First-principles data

Si [Fd-3m], interstitial He at the perfect 60° dislocation, Burgers vector 1/2⟨110⟩, line along ⟨110⟩, glide plane (111), core structure: glide set, with a 5/7 ring and its core atoms paired along the line, one defect per 15.4 Å of line by r2SCAN → distance between helium and its closest atom in the bulk, charge 0 2.40 Å, net charge on the helium atom from Löwdin population analysis, for the bulk defect with total charge 0 0.06 e, relaxation volume Ω_rel in the bulk for charge state 0 4.4 Å3
Ge [Fd-3m], 90° Shockley partial dislocation with an He interstitial, Burgers vector 1/6⟨112⟩, line along ⟨110⟩, glide plane (111), core structure: glide set, with the single-period reconstruction, one defect per 16.1 Å of line by r2SCAN → dNN(He) at the dislocation core, q = 0 2.60 Å, net atomic charge of He at the dislocation core from Löwdin population analysis, charge state 0 0.04 e, lowest-energy site to core center distance (q = 0) 1.0 Å, ΔV/V (Voronoi) of its most favorable site in the clean core (q = 0) 2.7 %